Simulation summary

r2SCAN gives a Ga atom (bonded to 4 O at 1.79 to 1.87 Å) in amorphous InGaZnO₄ quenched at 270 K/ps (defect-free, quenched sample 4) (remark: such values missed their lab check; a learned potential made the glass) a ⁷¹Ga quadrupole coupling constant (C_Q) of -17.2 MHz and a ηQ of 0.61.